Calculated properties

With DFT (PBEsol), we obtain for zinc-site calcium in kesterite-type Cu₂ZnGeS₄ (1 out of 5) a substitution energy E_sub of -1.69 eV.
With SevenNet-0 (machine-learned potential), we obtain for oxygen-site sulfur (site 4 of 4) in monoclinic Cl2 Mg1 O8 in P2₁/c (1 out of 32) a substitution energy E_sub of 1.88 eV.
With PET-OMat-S (machine-learned potential), we obtain for Fe substituting for Ru in NbRu2Cu in P4/mmm (1 in 16) a substitution energy E_sub of 0.08 eV.
Calculations on gallium-site titanium in chalcopyrite AgGaSe₂ (1 out of 8) with DFT-LDA (remark: doubtful: it includes the strain energy of another functional's geometry) yield a substitution energy E_sub of -0.42 eV.
Calculations on copper-site rhodium in ilmenite-type CuVO₃ in R-3 (1 out of 8) with r2SCAN+D3(BJ)-ATM (remark: doubtful: it includes the strain energy of another functional's geometry) yield a substitution energy E_sub of 1.01 eV.
Calculations on aluminum-site magnesium in D019 Ti₃Al (1 out of 6) with DFT (PBEsol) yield a substitution energy E_sub of 1.82 eV.
Calculations on cobalt-site copper (next to 5 Co, 1 Ru and 8 Si) in tetragonal Co4 Ru1 Si5 in P4/mmm (1 out of 16) with DFT (PBEsol) yield a substitution energy E_sub of 1.61 eV.
With PET-MAD-S 1.6 (machine-learned potential), we obtain for I substituting for Te (next to 6 Pb) in Pb3SnSe2Te2 in R3m (1 in 8) a substitution energy E_sub of -0.09 eV.
Calculations on iridium-site gold in tetragonal Co1 Ir1 Si4 in P4/mmm (1 out of 4) with LAK (remark: doubtful: it includes the strain energy of another functional's geometry) yield a substitution energy E_sub of 2.41 eV.
With r2SCAN meta-GGA, we obtain for F substituting for O (site 2 of 3) in Ru2O5 in C2/c (1 in 20) a substitution energy E_sub of -1.48 eV.
Calculations on Sn substituting for Ga in Cu2GaAlO4 in P-3m1 (1 in 4) with DFT-LDA (remark: doubtful: it includes the strain energy of another functional's geometry) yield a substitution energy E_sub of 2.91 eV.
With DFT (PBEsol), we obtain for tin-site silver in LN-type ZnSnO₃ (1 out of 8) a substitution energy E_sub of 6.49 eV.